First-principles data

Compound, Space group, Case, Method, Remark, Result
BaPbTi2O6, "P4/mmm, No. 123", -1.5% (001) biaxial strain, SevenNet-0 (machine-learned potential), -, E_strain 5.656 meV atom⁻¹; mean in-plane stress (negative in compression) -4.831 GPa
WFeCo2P2, Pmc21, -1.5% biaxial strain in the (001) plane, PBE, doubtful, E_strain 6.166 meV atom⁻¹
Hf4Sn2SiGeO16, P-4m2, -2% uniaxial strain along [100], PET-OMAD-S (machine-learned potential), "doubtful: the cells may differ in a second way, such as a distortion that only some of them made, so their differences needn't come from the stated change", E_strain 2.778 meV atom⁻¹; tension-positive uniaxial stress -4.857 GPa
ordered In0.875Al0.125As, "Pmm2, No. 25", +4.5% biaxial (001) strain at constant perpendicular cell length, PBEsol, -, E_strain 39.08 meV atom⁻¹; mean in-plane stress (negative in compression) 4.607 GPa
hafnon (HfSiO4), -, "+3.38% shear, axes [100] and [001]", PBE, -, E_strain 4.155 meV atom⁻¹; shear stress 3.546 GPa
In4Al2P3Sb3, "P3m1, No. 156", +2.25% axial strain along [0001] at fixed cross-section, MACE-MPA-0 (machine-learned potential), -, E_strain 4.032 meV atom⁻¹; tension-positive uniaxial stress 1.920 GPa
PbSnSeTe, "P4/mmm, No. 123", -2% (001) biaxial strain, vdW-DF2, -, E_strain 9.055 meV atom⁻¹; mean in-plane stress (negative in compression) -2.139 GPa
Sn3PO4F3, "R3, No. 146", +1.6% axial strain along [1-100] at fixed cross-section, MACE-MPA-0 (machine-learned potential), -, E_strain 0.451 meV atom⁻¹; tension-positive uniaxial stress 0.480 GPa
ordered Hf0.25Ti0.75O2, "Cm, No. 8", +2.4% biaxial (010) strain at constant perpendicular cell length, PBEsol, doubtful, E_strain 17.31 meV atom⁻¹
ordered MoSe0.25Te1.75, "P3m1, No. 156", +1.5% (0001) biaxial strain, LDA, -, E_strain 5.693 meV atom⁻¹; mean in-plane stress (negative in compression) 2.475 GPa
niningerite (MgS), -, -1% uniaxial deformation along [001], SevenNet-l3i5 (machine-learned potential), -, E_strain 0.559 meV atom⁻¹; tension-positive uniaxial stress -1.014 GPa
SiSn, Imm2, "+2.4% biaxial strain in the (001) plane, other dimensions held", PBEsol, -, E_strain 12.00 meV atom⁻¹; mean in-plane stress (negative in compression) 3.014 GPa
Mg4SnSiO8, "P3m1, No. 156", +1% uniaxial deformation along [0001], MACE-MPA-0 (machine-learned potential), -, E_strain 0.890 meV atom⁻¹; tension-positive uniaxial stress 2.438 GPa
InGaAl2P4, Pm, +1.5% uniaxial strain along [010], GFN1-xTB (tight binding), -, E_strain 1.455 meV atom⁻¹; tension-positive uniaxial stress 1.360 GPa
MnNiZn2Te4, "Pmm2, No. 25", -2% (001) biaxial strain, PET-OMat-S (machine-learned potential), -, E_strain 2.561 meV atom⁻¹; mean in-plane stress (negative in compression) -0.744 GPa
HfCl4, "P2/c, No. 13", -3% uniaxial deformation along [001], PBE+D3(BJ), -, E_strain 2.954 meV atom⁻¹; tension-positive uniaxial stress -1.043 GPa